Simulation summary

K2Ca3O4 (R-3m) was studied in r²SCAN+rVV10, where its volume equals 18.7 Å³ per atom. Within DFT-r2SCAN, CsCu4S3 (P4/mmm, #123) is found to have a volume of 18.9 Å³ per atom. Within DFT-PBE, Rb2Pb2S3 (C2/c) is found to have a volume of 42.1 Å³ per atom. FeRh2Sn (Fm-3m, #225) was studied in DFT-r2SCAN, where its volume equals 15.0 Å³ per atom.